Calculated properties

- HfPtGe (P31m), Ir$_{\mathrm{Pt}}$, 1/9 substitution: r2SCAN (remark: doubtful: the cells may differ in a second way, such as a distortion that only some of them made, so their differences needn't come from the stated change) a-axis lattice constant 6.697 Å, average bond length at the dopant site (12 nearest neighbors) 2.863 Å
- MnGaGe (P4/nmm), Hg$_{\mathrm{Ga}}$, 1/8 substitution: r2SCAN a-axis lattice constant 4.099 Å, length of lattice vector c 5.920 Å, average bond length at the dopant site (9 nearest neighbors) 2.840 Å, relative change in mean atomic volume 3.616 %
- Hf$_{3}$Zr$_{4}$TaN$_{8}$ (R$\bar{3}$m): r2SCAN a-axis lattice constant 6.407 Å, length of lattice vector c 15.77 Å
- Y$_{2}$RuAgC (P4/mmm), Ta$_{\mathrm{Y}}$, 1/12 substitution: r2SCAN a-axis lattice constant 4.933 Å, length of lattice vector c 3.871 Å, average bond length at the dopant site (2 nearest neighbors) 2.270 Å, relative change in mean atomic volume -2.245 %
- Tc$_{2}$P$_{3}$, thin film exposing the (100) face, roughly 10 angstroms thick: PBEsol a-axis lattice constant 3.069 Å, lattice constant b 8.928 Å, mean nearest-neighbour (NN) spacing 2.347 Å, out-of-plane distance between the outermost atoms 8.744 Å
- CrRu$_{3}$ (P6$_{3}$/mmc): r2SCAN a-axis lattice constant 5.329 Å, length of lattice vector c 8.496 Å, mass per unit volume 11.29 g/cm3, mean nearest-neighbour (NN) spacing 2.613 Å, separation of the closest pair of atoms 2.604 Å
- LaRuIn$_{4}$, thin film exposing the (001) face, thickness t ≈ 15 Å (ordered-cell indices): PBEsol a-axis lattice constant 4.402 Å, lattice constant b 8.434 Å, mean nearest-neighbour (NN) spacing 2.809 Å, out-of-plane distance between the outermost atoms 12.65 Å
- GaNbO4 (I-4), Zn substituting for Ga, 1 in 4: PBEsol a-axis lattice constant 5.997 Å, length of lattice vector c 8.474 Å, average bond length at the dopant site (4 nearest neighbors) 1.897 Å, relative change in mean atomic volume 1.736 %
- In$_{7}$P$_{3}$AsSb$_{3}$ (Cm), Ge$_{\mathrm{P}}$ (site 2 of 3), 1/9 substitution: r2SCAN a-axis lattice constant 7.598 Å, lattice constant b 4.387 Å, length of lattice vector c 25.46 Å, average bond length at the dopant site (4 nearest neighbors) 2.630 Å, relative change in mean atomic volume 0.359 %
- Ag$_{7}$Cu$_{2}$ (C2/m): r2SCAN a-axis lattice constant 4.105 Å, lattice constant b 4.105 Å, length of lattice vector c 17.23 Å
- TaRhSi (Pnma), Ti substituting for Ta, 1 in 8: r2SCAN a-axis lattice constant 6.363 Å, lattice constant b 3.744 Å, length of lattice vector c 7.287 Å, average bond length at the dopant site (15 nearest neighbors) 2.934 Å, relative change in mean atomic volume -0.153 %
- Cu3Au-type NbIr$_{3}$, Zn$_{\mathrm{Nb}}$, 1/8 substitution: r2SCAN a-axis lattice constant 3.892 Å, average bond length at the dopant site (12 nearest neighbors) 2.759 Å, relative change in mean atomic volume -0.592 %
- TaMo2ReSe8 (Pmm2), In substituting for Mo (site 2 of 2), 1 in 4: r2SCAN+rVV10 a-axis lattice constant 3.384 Å, lattice constant b 12.85 Å, length of lattice vector c 5.951 Å, average bond length at the dopant site (6 nearest neighbors) 2.677 Å, relative change in mean atomic volume 4.566 %
- CaTi$_{2}$O$_{4}$ (Cmcm), vanadium substituting for Ti, 1/12 substitution: r2SCAN a-axis lattice constant 3.067 Å, lattice constant b 9.734 Å, length of lattice vector c 10.05 Å, average bond length at the dopant site (6 nearest neighbors) 2.094 Å, relative change in mean atomic volume 0.315 %
- YFeGe (I4/mmm): PBEsol a-axis lattice constant 4.007 Å, length of lattice vector c 13.31 Å
- Au$_{5}$Cu$_{3}$ (Cmmm): r2SCAN a-axis lattice constant 7.536 Å, lattice constant b 8.183 Å, length of lattice vector c 3.987 Å